Simulation summary

Al$_{2}$Cu$_{3}$W [P6$_{3}$/mmc] by SevenNet-0 (machine-learned potential) → B$_{0}$ 130 GPa